Computed values

CoPd₂In₂ (space group P3m1, #156) by WC (remark: doubtful: it includes the strain energy of another functional's geometry) => enthalpy of formation -0.13 eV per atom
CsPN₂ (space group Fd-3m, #227) by r²SCAN => enthalpy of formation -0.51 eV per atom
Mg₂PdIn (space group P4/mmm, #123) by r²SCAN+rVV10 => enthalpy of formation -0.39 eV per atom
Zn₂Ge₂PAs₃ (space group C2, #5) by PBEsol => enthalpy of formation -0.15 eV per atom
AuAg₂In (space group I4/mmm, #139) by mBEEF => enthalpy of formation -0.14 eV per atom
Y3InN (space group Pm-3m) by PET-OMat-S (machine-learned potential) => enthalpy of formation -1.07 eV per atom
Ta2W4Ru (space group R-3m) by SOGGA => enthalpy of formation -0.09 eV per atom
LaZn₂Ge₂ (space group C2/m, #12) by SCAN (remark: doubtful: it includes the strain energy of another functional's geometry) => enthalpy of formation -0.53 eV per atom